First-principles data

compound, system, theory, remark, energy of the transition state relative to the gas-phase reactant [eV]
dissociation of adsorbed CH₃CH₂OH into adsorbed CH₂CH₂OH and H on Mo(110) with 2.3 preadsorbed Cp ligands per nm², supercell area of 1.75 nm², r2SCAN+rVV10//rev-vdW-DF2, the same calculation in rev-vdW-DF2 missed its lab check on clean surfaces' barriers; any barrier to entering the layer is left out, -0.04